DFT results

Crystal  System  Theory  Remark  Isotropic hyperfine coupling a$_{iso}$(¹H) [MHz]  Principal hyperfine parameter A$_{ii}$ of ¹H (smallest in magnitude) [MHz]  Principal value of A(¹H) with the second-largest magnitude [MHz]  Principal value of A(¹H) with the largest magnitude [MHz]
InGaZnO$_4$ (amorphous, low density, 5.53 g/cm³)  H atom (neighbours Zn at 1.75 Å (which has 2 O), Zn at 1.77 Å (3 O); nearest O at 2.61 and 2.91 Å) at an O vacancy holding two H (charge +1; as two H on metals; the missing O was bonded to 1 Ga and 2 Zn; nearest metals Zn at 1.8 Å, Ga at 2.2 Å, Zn at 2.5 Å, Zn at 3.3 Å and Ga at 3.7 Å)  DFT (r2SCAN)  a learned potential made the glass; the structure isn't a minimum in HSE06; this form is never the stable one in HSE06  434  433  434  436